Calculated properties

When RbKBe2As2 [P-3m1] is calculated with r2SCAN+rVV10, the E_f is -0.52 eV atom⁻¹.

We ran DFT (PBE) on MoBe₂C₂ [P6₃/mmc] and found that its E_f is -0.20 eV atom⁻¹.